cubic BeS$_4$Zn$_3$ [P-43m]; DFT-r2SCAN; elastic constant C$_{11}$: 119 GPa; elastic constant C$_{12}$: 65.2 GPa; elastic constant C$_{44}$: 56.2 GPa